Within PET-MAD-S 1.6 (machine-learned potential), SnZn<sub>2</sub>Nb (P4/mmm) (remark: without LO-TO splitting) is found to have an ω<sub>max</sub>(Γ) of 211 1/cm.
Within rVV10, BiAsSe<sub>3</sub> (R3m) is found to have a Voigt–Reuss–Hill shear modulus of 23.13 GPa, a VRH Young's modulus of 58.41 GPa, a C<sub>11</sub> of 87.07 GPa, a C<sub>12</sub> of 28.80 GPa and a C<sub>13</sub> of 26.16 GPa.
Sn2W2S3Se5 (P3m1) was studied in r²SCAN+rVV10, where its volume equals 22.4 Å3/atom.
Within GGA-PBEsol, In<sub>4</sub>NP<sub>2</sub>Sb (P3m1) (P3m1 order with 10% unlike pairs) is found to have a volume of 24.7 Å3/atom.